CaVB₄ in P6/mmm, (112̄0)-oriented surface, 9.1 Å thick / HSE / calculated bandgap: 0.00 eV
RhNiSi₄ in R3̄m, (112̄0)-oriented surface, 5.8 Å thick / HSE (remark: doubtful: it includes the strain energy of another functional's geometry) / surface energy per unit area: 1.52 J/m²